Calculated properties

According to DFT-r2SCAN, Li2NiSn (F-43m) has an average volume per atom of 14 A^3/atom.
At the DFT-r2SCAN level, Ir3Sn2Bi (P-62m) shows a D$_{calc}$ of 13.99 g/cc, a ΔE vs. competing phases of 89 meV atom⁻¹, an energy of cohesion of 5.12 eV atom⁻¹ and a total density of states (TDOS) at E$_{F}$ of 0.25 per eV per atom.
According to DFT-r2SCAN, MnCrNbO6 (P312) has a shear modulus of 135 GPa and a Young's modulus of 344 GPa.
According to r2SCAN+rVV10, the (012) surface of SOF2 (P21/c) has a surface energy σ of 0.1 J/m2.